{"formula": "unterminated amorphous InGaZnO₄", "case": "one impact of a neutral 5 eV Cl atom, perpendicular incidence, aimed 0.1 Å off the highest In atom, path 1.69 Å from O (at the top) and 0.10 Å from In (1.2 Å below the top), substrate at 0 K", "xc": "r2SCAN molecular dynamics", "remark": "one trajectory, not a mean; a learned potential made the glass", "max. recoil KE of any Zn slab atom [eV]": 0.10}